DFT results

According to LAK on r2SCAN geometries, an O atom (neighbours Zn at 1.93 Å (which has 4 O), In at 2.13 Å (5 O), In at 2.22 Å (6 O), In at 2.61 Å (5 O); 2.62 Å from the defect) at an O vacancy (charge +1; the missing O was bonded to 2 In and 2 Zn; nearest metals Zn at 1.8 Å, Zn at 1.9 Å, In at 2.0 Å, In at 2.4 Å and Ga at 3.7 Å) in amorphous InGaZnO_x (In/Ga/Zn molar ratio 2/1/1) (remark: a learned potential made the glass; it may ionize in a larger cell; this form is never the stable one in HSE06) has a N<sub>s</sub>↑ − N<sub>s</sub>↓ in the atom's PAW sphere of 0.010 electrons and a p-orbital spin population in the atom's PAW sphere of 0.060 electrons.